We ran optB86b-vdW on r2SCAN geometries on vacancy-assisted antimony migration in zirconium disilicide [Cmcm] (replacing Si, paired with a vacancy on the Si sublattice, axis lengths c < a < b) (remark: the same calculation in r2SCAN missed its lab check) and found that its activation energy of diffusion at a fixed vacancy concentration is 0.67 eV.